Q: What does hybrid DFT (HSE06) give for rhombohedral tristrontium dibismuthide (R-3c, No. 167) (remark: doubtful: it includes the strain energy of another functional's geometry)?
A: The energy relative to the R-3 structure is 78.99 meV/atom.

Q: What does DFT-LDA give for orthorhombic rubidium germanium chloride (Pmn2$_1$, No. 31) (remark: doubtful: it includes the strain energy of another functional's geometry)?
A: The energy relative to the R-3 structure is -14.17 meV/atom.

Q: What does r²SCAN+rVV10 give for HgMoF6 (Fm-3m) (remark: doubtful: it includes the strain energy of another functional's geometry)?
A: The energy relative to the R-3 structure is 78.95 meV/atom.